DFT results

r2SCAN gives Ti₂AlN MAX phase a N(E) within ~0.2 eV of E_F of 0.445 states/eV per atom.
PBEsol predicts that Y₂MnNi₄As₃ (P4̄m2, #115) has a net spin moment of 0.4 μB per atom.
PBEsol predicts that Ag₂AuSb₄ (C2/m, #12) has a N(E) within ~0.2 eV of E_F of 0.480 states/eV per atom.
LDA predicts that Zr4GaPbC2 (P-6m2) has a N(E) within ~0.2 eV of E_F of 0.293 states/eV per atom.